{"formula": "AlGa2As3", "sg": "No. 8", "xc": "GGA-PBE", "mean electron mass [electron masses]": 0.06}